| Formula | Symmetry | Functional | Theoretical energy band gap [eV] | expt. |
|---|---|---|---|---|
| HfTiO4 | P-4m2 | GW (G0W0@LDA) | 4.00 | HfTiO4 (orthorhombic, Pbcn): optical gap = 3.42 eV (film, annealed, indirect allowed transition, XPS Hf:Ti 0.38:0.62, optical absorption) |